With DFT-r2SCAN, we obtain for Al3 As2 In2 Sb3 (Cm) a ΔE<sub>f</sub> of -0.3 eV/atom.